{"compound": "Co", "space_group": "Fm-3m", "system": "A step (close-packed, with a square microfacet) on the (111) surface, unreconstructed, one layer high, from the vicinal (335) surface with terraces 7.8 Å wide, for the Co atom with 10 neighbours within 2.94 Å", "method": "DFT (PBEsol)", "outward displacement from the bulk position normal to the vicinal surface [angstrom]": 0.05, "average relative bond-length change Δd/d_bulk [%]": 0.0, "occupied d-band center relative to the Fermi level [eV]": -2.15, "atomic magnetic moment [μ_B]": 1.70}